Calculated properties

| formula | space group | functional | formation energy per atom [eV per atom] |
|---|---|---|---|
| BaMg3Ge2 | C2/m | r2SCAN meta-GGA | -0.5 |